Computed values

According to DFT (PBEsol), AuIn₄ [C2/m] (+1.6% uniaxial strain along [010], other dimensions held) has a DOS near EF (about ±0.2 eV) of 0.409 states/eV per atom, an E_strained − E_unstrained of 1.335 meV per atom and a tension-positive uniaxial stress of 0.934 GPa.

According to DFT (LDA), H-phase Ti₂AlN (-1% biaxial strain in the (10-10) plane) has a DOS near EF (about ±0.2 eV) of 0.451 states/eV per atom.

According to DFT (r2SCAN), AgSn₃ [Cmmm] has a DOS near EF (about ±0.2 eV) of 0.411 states/eV per atom and an average Fermi velocity of 9.248 10⁵ m/s.

At the MS2 level, PbMoSe4 [P3m1] shows a DOS near EF (about ±0.2 eV) of 0.678 states/eV per atom.

According to SCAN, ordered PdGe₀.₂₅Si₀.₇₅ [R3] has a DOS near EF (about ±0.2 eV) of 0.280 states/eV per atom.

According to DFT (LDA), AlB3N3As [P3m1] (at 2 GPa) has a DOS near EF (about ±0.2 eV) of 0.222 states/eV per atom.

At the PBE+D3(BJ) level, VPtTe₄ [P2/m] (+0.75% uniaxial strain along [001]) shows a DOS near EF (about ±0.2 eV) of 0.568 states/eV per atom, a spin polarization near the Fermi level of 44.19 %, a maximum local spin moment of 1.611 μ_B, an E_strained − E_unstrained of 0.185 meV per atom and a tension-positive uniaxial stress of 0.344 GPa.

According to DFT (PBEsol), Ti₂Ta₂Ru₅Al [Amm2] (-2% uniaxial strain along [001]) (remark: doubtful) has a DOS near EF (about ±0.2 eV) of 0.338 states/eV per atom.